crystal	symmetry	system	functional	remark	result
monoclinic SnHgSe2	Cm	two-dimensional crystal, number of layers: 1	r²SCAN+D3(BJ)	-	E_vac − E_CBM 4.2 eV
Sc2GaBAl4N8	I-4m2	-	revPBE	doubtful: it includes the strain energy of another functional's geometry	ΔH_mix relative to ScGaAl2N4 (P-42m) and ScBAl2N4 (P-42m) 40.59 meV per atom
monoclinic TiSnS2Se2	C2/m	two-dimensional crystal, 2L	PBE+rVV10L	-	work function 5.9 eV
hexagonal ScAuSi	P-6m2	-	TPSS	doubtful: the average over energy may be far from the value at the Fermi level itself, and can even change the other way	DOS near E_F (about ±0.4 eV) 0.422 states/eV per atom
NiCO3	R-3c	N substituting for O, 16.7% N	PW91	not the ground state	calculated width of the largest electronic gap close to E_F 1.664 eV; calculated electronic gap between occupied and empty levels 0.000 eV
tetragonal SnCuO2	P4mm	two-dimensional crystal, number of layers: 1	PBE+D3(BJ)	-	formation enthalpy -0.7 eV atom⁻¹
cubic Li3TlSe3	Pm-3m	-	DFT (r2SCAN)	doubtful	DOS near E_F (about ±0.4 eV) 0.217 states/eV per atom
WMoO6	Amm2	-	rev-vdW-DF2	-	a 3.764 Å; lattice parameter b 3.778 Å; lattice parameter c 14.32 Å
monoclinic Mg2Cd3Te5	Cm	In_Mg (site 2 of 2), 1/6 substitution	DFT (PBEsol)	-	energy of substitution 1.8 eV
monoclinic Mn2FeCo5	C2/m	-	DFT (PBEsol)	-	formation enthalpy 0.1 eV atom⁻¹
trigonal TaSiC2	P3m1	neutral V_C (site 4 of 6), pure-element reservoirs, 36-atom supercell	DFT (PBE)	-	formation energy 2.5 eV
zinc-blende BP	-	(110) facet, film thickness 11.3 Å	r²SCAN+D4	-	VBM depth below vacuum 5.7 eV
alpha-Rh2O3	-	neutral O_i, supercell of 40 atoms	DFT (r2SCAN)	-	largest atomic shift in the host crystal 0.728 Å
tetragonal AuBr	P42/ncm	two-dimensional crystal, 2L	r²SCAN+D3(BJ)	-	avg. NN distance r_NN 2.478 Å; geometric thickness (center to center of the outermost atoms) 10.31 Å; mean interlayer spacing ⟨d⟩ 6.318 Å
trigonal HfMoCN	P3m1	(11-20) facet, film thickness 7.4 Å	MACE-MPA-0 (machine-learned potential)	-	specific surface energy 2.1 J/m^2
monoclinic FeCo2Ni3	C2/m	-	DFT-LDA	-	calculated E_g 0.0 eV